First-principles data

amorphous InGaZnO4, O atom (bonded to 1 In and 3 Ga; 3.16 Å from the defect) at an O vacancy holding two H (charge 0; as two H on metals; the missing O was bonded to 2 In, 1 Ga and 1 Zn; nearest metals In at 2.1 Å, Zn at 2.2 Å, Ga at 2.3 Å, In at 2.6 Å and Zn at 3.0 Å) by HSE06 on r2SCAN geometries (remark: such values missed their lab check; a learned potential made the glass) => ¹⁷O NMR quadrupolar coupling parameter C_Q -2.96 MHz